crystal  symmetry  system  functional  remark  surface energy per unit area [J/m^2]
SnSi2CGe2  Cm, monoclinic  (010)-oriented surface, slab thickness = 7.4 Å  r²SCAN  doubtful: it includes the strain energy of another functional's geometry  0.81
CaInAlO4  R3m  (11-20) surface, 6.8 Å film  GGA-PBEsol  -  0.72
monoclinic TiO  -  (100)-oriented surface, slab thickness = 9.7 Å  rev-vdW-DF2  doubtful: it includes the strain energy of another functional's geometry  2.57
CoNiSi4  C2/m  (100) surface, 18.6 Å film  MACE-MPA-0 (machine-learned potential)  -  1.34